Relaxed structures from a DFT study of COOH adsorbed on Ru(10-15) precovered with 1.2 chd per nm²

They can include metastable forms and reference structures, such as a clean host or a free molecule. Learned potentials proposed many of the starting structures, and made any amorphous part.

A slab (C13H17O2Ru100), relaxed in rev-vdW-DF2 with the first 50 atoms held:
132
Lattice="14.2115 0 0 -6.4626 11.9131 0 0 0 25" pbc="T T F"
Ru 7.378 0.919 6
Ru 6.086 3.301 6
Ru 4.793 5.684 6
Ru 3.501 8.067 6
Ru 2.208 10.449 6
Ru 0.273 0.148 6.134
Ru -1.02 2.53 6.134
Ru -2.312 4.913 6.134
Ru -3.605 7.296 6.134
Ru -4.897 9.678 6.134
Ru 4.793 1.058 6.803
Ru 3.501 3.441 6.803
Ru 2.208 5.824 6.803
Ru 0.916 8.206 6.803
Ru -0.377 10.589 6.803
Ru 11.899 0.287 6.937
Ru 10.607 2.67 6.937
Ru 9.314 5.053 6.937
Ru 8.022 7.435 6.937
Ru 6.729 9.818 6.937
Ru 2.208 1.198 7.607
Ru 0.916 3.581 7.607
Ru -0.377 5.963 7.607
Ru -1.669 8.346 7.607
Ru -2.962 10.729 7.607
Ru 9.314 0.427 7.741
Ru 8.022 2.81 7.741
Ru 6.729 5.192 7.741
Ru 5.437 7.575 7.741
Ru 4.144 9.957 7.741
Ru -0.377 1.338 8.411
Ru -1.669 3.72 8.411
Ru -2.962 6.103 8.411
Ru -4.254 8.485 8.411
Ru -5.547 10.868 8.411
Ru 6.729 0.567 8.544
Ru 5.437 2.949 8.544
Ru 4.144 5.332 8.544
Ru 2.852 7.714 8.544
Ru 1.559 10.097 8.544
Ru 11.25 1.477 9.214
Ru 9.957 3.86 9.214
Ru 8.665 6.242 9.214
Ru 7.372 8.625 9.214
Ru 6.08 11.008 9.214
Ru 4.144 0.706 9.348
Ru 2.852 3.089 9.348
Ru 1.559 5.471 9.348
Ru 0.267 7.854 9.348
Ru -1.026 10.237 9.348
Ru 8.67 1.621 10.006
Ru 7.38 4.003 10.009
Ru 6.088 6.39 10.022
Ru 4.791 8.766 10.017
Ru 3.501 11.154 10.009
Ru 1.567 0.849 10.126
Ru 0.276 3.24 10.129
Ru -1.01 5.613 10.131
Ru -2.308 7.999 10.113
Ru -3.597 10.383 10.12
Ru 6.078 1.762 10.794
Ru 4.79 4.14 10.766
Ru 3.498 6.523 10.784
Ru 2.202 8.906 10.793
Ru 0.913 11.29 10.796
Ru 13.172 0.986 10.926
Ru 10.596 5.744 10.949
Ru 9.297 8.126 10.945
Ru 8 10.512 10.942
Ru 11.879 3.365 10.96
Ru 3.477 1.876 11.634
Ru 2.195 4.263 11.637
Ru 0.904 6.657 11.65
Ru 10.584 1.115 11.714
Ru 9.29 3.499 11.711
Ru 7.991 5.879 11.72
Ru 6.698 8.261 11.734
Ru -0.396 9.031 11.652
Ru 5.399 10.649 11.721
Ru -1.692 11.419 11.653
Ru 0.9 2.015 12.33
Ru -0.413 4.43 12.336
Ru -1.673 6.8 12.315
Ru -2.987 9.184 12.319
Ru -4.271 11.526 12.326
Ru 7.97 1.237 12.47
Ru 6.667 3.624 12.478
Ru 5.397 6.013 12.464
Ru 4.078 8.377 12.478
Ru 2.799 10.774 12.473
Ru 10.017 7.004 13.135
Ru 8.718 9.34 13.086
Ru 7.408 11.704 13.117
Ru 5.491 1.43 13.237
Ru 12.615 2.178 13.152
Ru 11.288 4.622 13.166
Ru 1.603 8.608 13.237
Ru 0.313 10.967 13.231
Ru 4.192 3.789 13.301
Ru 2.853 6.186 13.275
H 1.247 2.409 14.34
H 8.514 4.137 14.399
C 4.017 4.64 15.132
C 6.565 11.824 15.144
C 12.526 1.27 15.202
C -0.797 2.386 15.196
C 10.502 4.391 15.217
C -3.442 6.88 15.212
C 9.351 7.042 15.203
H 5.849 11.004 15.244
C -6.241 11.592 15.238
C 0.703 2.18 15.31
C 8.991 4.496 15.335
C -2.877 5.54 15.265
O 3.361 5.727 15.279
H 7.447 6.023 15.254
H -2.78 7.725 15.416
H 2.166 0.594 15.52
H 11.47 1.402 15.462
H 8.978 8.04 15.483
H 8.281 10.576 15.524
H -1.17 3.326 15.607
H 10.929 3.455 15.582
H -1.827 5.451 15.558
C 8.464 5.903 15.663
C 1.11 0.779 15.777
H 1.135 2.947 15.978
H 8.651 3.786 16.109
O 4.501 4.089 16.261
H 8.373 6.003 16.764
H 1.042 0.748 16.884
H 4.248 4.678 17.01

A slab (C13H17O2Ru100), relaxed in rev-vdW-DF2 with the first 50 atoms held:
132
Lattice="14.2115 0 0 -6.4626 11.9131 0 0 0 25" pbc="T T F"
Ru 7.378 0.919 6
Ru 6.086 3.301 6
Ru 4.793 5.684 6
Ru 3.501 8.067 6
Ru 2.208 10.449 6
Ru 0.273 0.148 6.134
Ru -1.02 2.53 6.134
Ru -2.312 4.913 6.134
Ru -3.605 7.296 6.134
Ru -4.897 9.678 6.134
Ru 4.793 1.058 6.803
Ru 3.501 3.441 6.803
Ru 2.208 5.824 6.803
Ru 0.916 8.206 6.803
Ru -0.377 10.589 6.803
Ru 11.899 0.287 6.937
Ru 10.607 2.67 6.937
Ru 9.314 5.053 6.937
Ru 8.022 7.435 6.937
Ru 6.729 9.818 6.937
Ru 2.208 1.198 7.607
Ru 0.916 3.581 7.607
Ru -0.377 5.963 7.607
Ru -1.669 8.346 7.607
Ru -2.962 10.729 7.607
Ru 9.314 0.427 7.741
Ru 8.022 2.81 7.741
Ru 6.729 5.192 7.741
Ru 5.437 7.575 7.741
Ru 4.144 9.957 7.741
Ru -0.377 1.338 8.411
Ru -1.669 3.72 8.411
Ru -2.962 6.103 8.411
Ru -4.254 8.485 8.411
Ru -5.547 10.868 8.411
Ru 6.729 0.567 8.544
Ru 5.437 2.949 8.544
Ru 4.144 5.332 8.544
Ru 2.852 7.714 8.544
Ru 1.559 10.097 8.544
Ru 11.25 1.477 9.214
Ru 9.957 3.86 9.214
Ru 8.665 6.242 9.214
Ru 7.372 8.625 9.214
Ru 6.08 11.008 9.214
Ru 4.144 0.706 9.348
Ru 2.852 3.089 9.348
Ru 1.559 5.471 9.348
Ru 0.267 7.854 9.348
Ru -1.026 10.237 9.348
Ru 8.672 1.621 10.012
Ru 7.376 4.007 10.018
Ru 6.083 6.388 10.011
Ru 4.796 8.773 10.01
Ru 3.504 11.148 10.009
Ru 1.576 0.855 10.122
Ru 0.281 3.235 10.13
Ru -1.02 5.62 10.128
Ru -2.305 7.994 10.128
Ru -3.606 10.38 10.111
Ru 6.081 1.76 10.767
Ru 4.793 4.141 10.783
Ru 3.494 6.524 10.796
Ru 2.203 8.906 10.795
Ru 0.904 11.293 10.794
Ru 13.174 0.981 10.942
Ru 11.88 3.368 10.923
Ru 9.301 8.128 10.95
Ru 8.008 10.513 10.945
Ru 10.582 5.746 10.961
Ru 3.492 1.882 11.634
Ru -0.398 9.041 11.648
Ru -1.695 11.405 11.629
Ru 10.568 1.12 11.719
Ru 9.285 3.495 11.715
Ru 2.195 4.274 11.655
Ru 7.996 5.88 11.713
Ru 0.889 6.643 11.657
Ru 6.698 8.263 11.719
Ru 5.415 10.648 11.729
Ru 0.904 2.002 12.326
Ru -0.4 4.392 12.336
Ru -1.71 6.81 12.334
Ru -2.966 9.177 12.314
Ru -4.272 11.573 12.318
Ru 7.959 1.237 12.479
Ru 6.697 3.631 12.462
Ru 5.371 6 12.476
Ru 4.091 8.397 12.473
Ru 2.797 10.772 12.473
Ru 12.572 2.17 13.116
Ru 8.727 9.394 13.133
Ru 7.432 11.728 13.088
Ru 11.314 4.558 13.15
Ru 2.899 6.233 13.237
Ru 9.99 7.005 13.167
Ru 1.599 8.582 13.23
Ru 0.327 10.961 13.24
Ru 5.483 1.415 13.3
Ru 4.144 3.805 13.27
H -0.063 4.743 14.359
H 7.216 6.593 14.404
C 11.669 2.311 15.127
C 5.406 2.351 15.099
H 10.935 1.503 15.199
C 11.189 3.677 15.196
C -2.111 4.775 15.199
C 9.208 6.813 15.226
C -4.717 9.3 15.2
C 8.077 9.472 15.207
C 13.066 2.048 15.251
O 4.709 3.4 15.266
C -0.617 4.538 15.328
C 7.697 6.931 15.345
C -4.164 7.956 15.259
H 6.165 8.472 15.302
H -4.046 10.142 15.393
H 13.347 1.026 15.542
H 10.135 3.828 15.454
H -3.112 7.86 15.543
H 7.716 10.476 15.481
H 0.81 2.923 15.579
H -2.469 5.724 15.603
H 9.63 5.879 15.603
C 7.19 8.343 15.688
C -0.247 3.131 15.809
H 6.533 1.116 15.942
H -0.174 5.299 15.994
H 7.349 6.219 16.113
O 6.021 1.907 16.213
H 7.126 8.443 16.789
H -0.344 3.106 16.913

A slab (C13H17O2Ru100), relaxed in rev-vdW-DF2 with the first 50 atoms held:
132
Lattice="14.2115 0 0 -6.4626 11.9131 0 0 0 25" pbc="T T F"
Ru 7.378 0.919 6
Ru 6.086 3.301 6
Ru 4.793 5.684 6
Ru 3.501 8.067 6
Ru 2.208 10.449 6
Ru 0.273 0.148 6.134
Ru -1.02 2.53 6.134
Ru -2.312 4.913 6.134
Ru -3.605 7.296 6.134
Ru -4.897 9.678 6.134
Ru 4.793 1.058 6.803
Ru 3.501 3.441 6.803
Ru 2.208 5.824 6.803
Ru 0.916 8.206 6.803
Ru -0.377 10.589 6.803
Ru 11.899 0.287 6.937
Ru 10.607 2.67 6.937
Ru 9.314 5.053 6.937
Ru 8.022 7.435 6.937
Ru 6.729 9.818 6.937
Ru 2.208 1.198 7.607
Ru 0.916 3.581 7.607
Ru -0.377 5.963 7.607
Ru -1.669 8.346 7.607
Ru -2.962 10.729 7.607
Ru 9.314 0.427 7.741
Ru 8.022 2.81 7.741
Ru 6.729 5.192 7.741
Ru 5.437 7.575 7.741
Ru 4.144 9.957 7.741
Ru -0.377 1.338 8.411
Ru -1.669 3.72 8.411
Ru -2.962 6.103 8.411
Ru -4.254 8.485 8.411
Ru -5.547 10.868 8.411
Ru 6.729 0.567 8.544
Ru 5.437 2.949 8.544
Ru 4.144 5.332 8.544
Ru 2.852 7.714 8.544
Ru 1.559 10.097 8.544
Ru 11.25 1.477 9.214
Ru 9.957 3.86 9.214
Ru 8.665 6.242 9.214
Ru 7.372 8.625 9.214
Ru 6.08 11.008 9.214
Ru 4.144 0.706 9.348
Ru 2.852 3.089 9.348
Ru 1.559 5.471 9.348
Ru 0.267 7.854 9.348
Ru -1.026 10.237 9.348
Ru 8.667 1.623 10.016
Ru 7.377 4.006 10.007
Ru 6.088 6.386 10.004
Ru 4.798 8.77 10.014
Ru 3.503 11.151 10.022
Ru 1.573 0.852 10.12
Ru 0.278 3.235 10.127
Ru -1.025 5.618 10.126
Ru -2.302 7.997 10.129
Ru -3.599 10.382 10.115
Ru 6.081 1.759 10.795
Ru 4.791 4.141 10.795
Ru 3.489 6.527 10.796
Ru 2.203 8.907 10.765
Ru 0.913 11.289 10.783
Ru 13.169 0.979 10.942
Ru 11.877 3.368 10.925
Ru 8.009 10.51 10.943
Ru 10.585 5.749 10.959
Ru 9.304 8.127 10.95
Ru 0.881 6.633 11.635
Ru -0.382 9.033 11.63
Ru 10.563 1.118 11.723
Ru 3.48 1.879 11.652
Ru 9.287 3.497 11.715
Ru 2.187 4.273 11.654
Ru 8.003 5.882 11.709
Ru 6.697 8.263 11.72
Ru 5.41 10.643 11.733
Ru -1.68 11.422 11.654
Ru 0.902 2.003 12.322
Ru -0.402 4.386 12.335
Ru -1.702 6.814 12.332
Ru -2.959 9.183 12.313
Ru -4.281 11.569 12.322
Ru 7.954 1.227 12.477
Ru 6.677 3.627 12.472
Ru 5.381 6.008 12.472
Ru 4.081 8.39 12.479
Ru 2.819 10.779 12.464
Ru 12.57 2.165 13.115
Ru 8.736 9.396 13.137
Ru 7.429 11.725 13.085
Ru 5.48 1.462 13.238
Ru 4.186 3.821 13.229
Ru 11.316 4.559 13.151
Ru 2.914 6.2 13.239
Ru 9.999 7.005 13.168
Ru 1.601 8.553 13.296
Ru 0.271 10.954 13.277
H -0.058 4.74 14.355
H 7.225 6.602 14.411
C 11.698 2.27 15.131
C 1.484 9.454 15.107
H 10.972 1.457 15.217
C 13.1 2.023 15.241
C 11.208 3.633 15.193
C -2.105 4.742 15.201
C 9.226 6.776 15.223
C -4.657 9.256 15.197
C 8.141 9.456 15.225
C -0.608 4.52 15.324
C -4.123 7.903 15.258
H 6.213 8.49 15.343
O 0.794 10.507 15.272
H 10.152 3.774 15.444
C 7.718 6.923 15.351
H -3.969 10.085 15.38
H 13.395 1.003 15.527
H 0.837 2.917 15.548
H -3.075 7.792 15.55
H 7.804 10.464 15.511
H -2.471 5.682 15.616
H 9.63 5.831 15.589
C 7.241 8.34 15.713
C -0.219 3.114 15.793
H -0.172 5.282 15.993
H 2.578 8.196 15.957
H 7.362 6.209 16.114
O 2.06 8.982 16.231
H 7.196 8.433 16.816
H -0.301 3.082 16.898

A slab (C13H17O2Ru100), relaxed in rev-vdW-DF2 with the first 50 atoms held:
132
Lattice="14.2115 0 0 -6.4626 11.9131 0 0 0 25" pbc="T T F"
Ru 7.378 0.919 6
Ru 6.086 3.301 6
Ru 4.793 5.684 6
Ru 3.501 8.067 6
Ru 2.208 10.449 6
Ru 0.273 0.148 6.134
Ru -1.02 2.53 6.134
Ru -2.312 4.913 6.134
Ru -3.605 7.296 6.134
Ru -4.897 9.678 6.134
Ru 4.793 1.058 6.803
Ru 3.501 3.441 6.803
Ru 2.208 5.824 6.803
Ru 0.916 8.206 6.803
Ru -0.377 10.589 6.803
Ru 11.899 0.287 6.937
Ru 10.607 2.67 6.937
Ru 9.314 5.053 6.937
Ru 8.022 7.435 6.937
Ru 6.729 9.818 6.937
Ru 2.208 1.198 7.607
Ru 0.916 3.581 7.607
Ru -0.377 5.963 7.607
Ru -1.669 8.346 7.607
Ru -2.962 10.729 7.607
Ru 9.314 0.427 7.741
Ru 8.022 2.81 7.741
Ru 6.729 5.192 7.741
Ru 5.437 7.575 7.741
Ru 4.144 9.957 7.741
Ru -0.377 1.338 8.411
Ru -1.669 3.72 8.411
Ru -2.962 6.103 8.411
Ru -4.254 8.485 8.411
Ru -5.547 10.868 8.411
Ru 6.729 0.567 8.544
Ru 5.437 2.949 8.544
Ru 4.144 5.332 8.544
Ru 2.852 7.714 8.544
Ru 1.559 10.097 8.544
Ru 11.25 1.477 9.214
Ru 9.957 3.86 9.214
Ru 8.665 6.242 9.214
Ru 7.372 8.625 9.214
Ru 6.08 11.008 9.214
Ru 4.144 0.706 9.348
Ru 2.852 3.089 9.348
Ru 1.559 5.471 9.348
Ru 0.267 7.854 9.348
Ru -1.026 10.237 9.348
Ru 8.672 1.623 10.005
Ru 7.383 4.005 10.009
Ru 6.088 6.382 10.014
Ru 4.794 8.773 10.021
Ru 3.495 11.153 10.013
Ru 1.565 0.855 10.127
Ru 0.275 3.227 10.126
Ru -1.013 5.618 10.114
Ru -2.302 8.001 10.123
Ru -3.598 10.381 10.128
Ru 6.082 1.759 10.797
Ru 4.782 4.144 10.793
Ru 3.496 6.524 10.764
Ru 2.207 8.906 10.784
Ru 0.911 11.289 10.793
Ru 10.596 5.745 10.945
Ru 9.296 8.127 10.94
Ru 7.999 10.514 10.924
Ru 13.168 0.981 10.961
Ru 11.887 3.363 10.951
Ru 2.183 4.258 11.629
Ru 0.91 6.65 11.632
Ru 10.585 1.114 11.711
Ru 3.471 1.886 11.657
Ru 9.288 3.5 11.718
Ru 7.994 5.881 11.731
Ru 6.691 8.265 11.721
Ru -0.389 9.036 11.654
Ru 5.404 10.644 11.717
Ru -1.688 11.412 11.654
Ru 0.875 2.039 12.337
Ru -0.372 4.422 12.31
Ru -1.687 6.803 12.321
Ru -2.978 9.15 12.326
Ru -4.276 11.54 12.331
Ru 7.969 1.246 12.473
Ru 6.674 3.627 12.472
Ru 5.376 6.002 12.48
Ru 4.107 8.394 12.463
Ru 2.786 10.758 12.475
Ru 11.322 4.627 13.138
Ru 10.017 6.961 13.085
Ru 8.694 9.312 13.114
Ru 5.486 1.444 13.232
Ru 12.582 2.24 13.167
Ru 4.198 3.807 13.237
Ru 0.308 10.991 13.234
Ru 7.439 11.701 13.152
Ru 2.898 6.176 13.3
Ru 1.565 8.57 13.278
H 9.815 1.795 14.412
H -3.928 11.874 14.357
C 2.775 7.075 15.112
C 7.813 9.425 15.129
C 11.81 2.014 15.224
C -2.102 4.499 15.206
C 10.693 4.679 15.216
H 7.083 8.615 15.211
C 9.213 9.168 15.241
C 7.33 10.79 15.196
C -5.975 11.892 15.201
C 10.301 2.139 15.349
C -1.554 3.152 15.262
H 8.777 3.686 15.296
O 2.091 8.133 15.274
C -4.479 11.661 15.325
H -1.427 5.336 15.4
H -0.503 3.051 15.549
H 10.338 5.683 15.498
H 9.501 8.146 15.527
H 6.276 10.936 15.455
H 0.127 0.924 15.613
H 12.227 1.074 15.591
H -3.045 10.049 15.555
C 9.798 3.553 15.689
C -4.101 10.253 15.796
H 2.423 0.507 15.995
H 3.851 5.805 15.97
H 9.956 1.431 16.121
O 3.342 6.599 16.239
H 9.727 3.652 16.79
H -4.186 10.222 16.901
